Simulation summary

compound  case  theory  remark  result
amorphous InGaZnO4  In atom (bonded to 5 O; 3.52 Å from the defect) at interstitial H (charge -1; as H on metal; nearest metals Ga at 1.6 Å, Zn at 1.8 Å, Ga at 2.9 Å, In at 3.0 Å and Ga at 3.2 Å)  LAK on r²SCAN geometries  such values missed their lab check, which had only other elements; a learned potential made the glass; usually not the lowest form at this charge  ¹¹⁵In nuclear quadrupole coupling constant (C_Q) 129 MHz
amorphous In-Ga-Zn-O (In:Ga:Zn = 4:1:1)  In atom (bonded to 5 O and 1 H; to 5 O without the defect; 1.95 Å from the defect) at an O vacancy holding one H (charge -1; as H on metal; the missing O was bonded to 3 In and 1 Zn; nearest metals Ga at 1.7 Å, In at 1.7 Å, In at 2.5 Å, In at 2.9 Å and Zn at 3.2 Å)  LAK on r²SCAN geometries  such values missed their lab check, which had only other elements; a learned potential made the glass; metals trap two of the electrons, and in HSE06 such forms are almost never as stable as charge +1  ¹¹⁵In nuclear quadrupole coupling constant (C_Q) 191 MHz
amorphous ternary oxide containing indium and zinc in a mole ratio of 2 to 1  In atom (bonded to 6 O at 2.10 to 2.36 Å), defect-free, melt-quenched sample 2  r2SCAN meta-GGA  such values missed their lab check, which had only other elements; a learned potential made the glass  ¹¹⁵In nuclear quadrupole coupling constant (C_Q) 211 MHz; asymmetry η_Q of the quadrupole coupling tensor 0.32
amorphous In-Ga-Zn-O (In:Ga:Zn = 5:1:6)  In atom (bonded to 6 O; to 5 O without the defect; 3.89 Å from the defect) at interstitial H (charge +1; as a hydroxyl; nearest metals Zn at 2.5 Å, In at 2.6 Å, In at 2.7 Å, In at 3.1 Å and Ga at 3.2 Å)  r2SCAN meta-GGA  such values missed their lab check, which had only other elements; a learned potential made the glass  ¹¹⁵In nuclear quadrupole coupling constant (C_Q) 259 MHz; asymmetry η_Q of the quadrupole coupling tensor 0.52
amorphous In-Ga-Zn-O (In:Ga:Zn = 2:1:1)  In atom (bonded to 6 O at 2.05 to 2.51 Å), defect-free, melt-quenched sample 2  r²SCAN with semicore states  such values missed their lab check, which had only other elements; a learned potential made the glass  ¹¹⁵In nuclear quadrupole coupling constant (C_Q) 441 MHz
amorphous In-Ga-Zn-O (In:Ga:Zn = 2:2:1)  In atom (bonded to 6 O at 2.07 to 2.59 Å), defect-free, melt-quenched sample 2  LAK on r²SCAN geometries  such values missed their lab check, which had only other elements; a learned potential made the glass  ¹¹⁵In nuclear quadrupole coupling constant (C_Q) 248 MHz
amorphous ternary oxide containing indium and gallium in a mole ratio of 3 to 1  In atom (bonded to 5 O; to 6 O without the defect; 3.99 Å from the defect) at an O vacancy holding one H (charge +1; as H on metal; the missing O was bonded to 1 In and 2 Ga; nearest metals Ga at 1.7 Å, In at 2.2 Å, Ga at 2.4 Å, Ga at 2.7 Å and Ga at 3.5 Å)  r2SCAN meta-GGA  such values missed their lab check, which had only other elements; a learned potential made the glass  ¹¹⁵In nuclear quadrupole coupling constant (C_Q) 204 MHz; asymmetry η_Q of the quadrupole coupling tensor 0.32
am-In2O3  In atom (bonded to 5 O; 2.59 Å from the defect) at an O vacancy holding two H (charge +2; as one H on metal and a hydroxyl; the missing O was bonded to 4 In; nearest metals In at 1.9 Å, In at 2.2 Å, In at 2.3 Å, In at 2.5 Å and In at 3.7 Å)  r2SCAN meta-GGA  such values missed their lab check, which had only other elements; a learned potential made the glass; the sign means little, as η is near 1  ¹¹⁵In nuclear quadrupole coupling constant (C_Q) 260 MHz; asymmetry η_Q of the quadrupole coupling tensor 0.97